First-principles data

SevenNet-l3i5 (machine-learned potential) gives the (10-10) surface of In6As3SbP2 [P31m] (6.4 Å film) an E_surf of 0.5 J/m².
MACE-MPA-0 (machine-learned potential) gives the (11-20) surface of KMgAs [P63mc] (8.9 Å film) an E_surf of 0.3 J/m².
MACE-MPA-0 (machine-learned potential) predicts that the (11-20) surface of CoAl [R-3m] (9.4 Å film) has an E_surf of 1.9 J/m².
PW91 gives a (100) slab of tetragonal RuPb2 [#136] (6.7 Å thick film) (remark: doubtful: it includes the strain energy of another functional's geometry) an E_surf of 0.8 J/m².
PET-MAD-S 1.6 (machine-learned potential) predicts that a (100) slab of monoclinic Nb2Mo3 [#12] (19.6 Å thick film) has an E_surf of 2.9 J/m².
MACE-MPA-0 (machine-learned potential) gives the (010) surface of Mg3Zn2O5 [Immm] (4.2 Å film) an E_surf of 0.7 J/m².
MACE-MPA-0 (machine-learned potential) predicts that a (100) slab of tetragonal KCuMnS2 [#119] (5.8 Å thick film) has an E_surf of 0.5 J/m².
GGA-PBEsol gives a (11-20) slab of trigonal In3PAs2 [#156] (8.5 Å thick film) an E_surf of 0.6 J/m².